- rhombohedral AuO<sub>6</sub>SbZn<sub>3</sub> (R-3c): PW91 (remark: doubtful: it includes the strain energy of another functional's geometry) formation energy -1.0 eV/atom